Task: estimate the ωB97M-V/SMD//B3LYP-D4 result for the transition state in the aqueous cleavage of the Si-H bond of Si-H at a corner of a ten-atom cage cut from silicon and capped with H, as on a (111) face (a cluster model of silicon) by acid hydrolysis with H3O⁺ (3 further explicit waters, etchant at 1 mol/L, direct path with no adduct; at this point: Si-O forms, Si-H breaks and 2 H transfers).
Answer: WBI(Si–H_leaving) 0.39, intrinsic atomic orbital (IAO) charge on the Si center 0.46 e, leaving-hydrogen IAO charge -0.27 e and Wiberg bond index of the forming Si–O bond 0.51